Simulation summary

According to MACE-MPA-0 (machine-learned potential), ScInAlGaO$_{6}$ in R3, No. 146 has a θ$_{D}$ from elastic constants of 582.0 K.
According to vdW-DF2, the (10-11) Ge surface in P6$_{3}$/mmc, No. 194 (9.3 Å film) has a density of states N(E) averaged over approximately E$_{F}$ ± 0.2 eV of 0.404 states/eV per atom.
At the SevenNet-0+D3(BJ) (machine-learned potential) level, MgZr2O5 in Cmcm shows a G$_{H}$ of 53.83 GPa and a Young's modulus (Voigt–Reuss–Hill average) of 143.3 GPa.
At the PBEsol level, the (11-20) surface of Pb5SSe2Te2 in R3m (4.4 Å film) shows an electron affinity of 3.40 eV.
According to PBE, a sheet of HfVSe$_{2}$Te$_{2}$ in Pm, No. 6 (1 layer) (remark: doubtful: it includes the strain energy of another functional's geometry) has a ΔE$_{f}$ of -0.78 eV/atom.
According to HSE06@PBE, the (0001) surface of beta-Ge3N4 in P63/m (6.2 Å film) has a calculated direct band gap of 2.304 eV.
At the r2SCAN+D3(BJ) level, a sheet of NbOI2 in C2 (3 layers) shows a mean NN distance of 2.332 Å, a thickness t measured between outermost atomic centres of 19.47 Å and a mean interlayer d-spacing of 7.439 Å.
According to PBE+D3(BJ), indium substituting for molybdenum (In$_{Mo}$) in WMoS$_{4}$ in P-6m2, No. 187 (1 in 4) has a substitution energy E$_{sub}$ of 5.57 eV.